DFT results

* trigonal Ga2NAs (space group P3m1): PBEsol bulk modulus B 97 GPa
* cubic Sc-Hf-Ir compound ScHfIr4 (space group F-43m): PBE electronic DOS in a window of about ±0.2 eV centered on the Fermi energy 0.689 states/eV per atom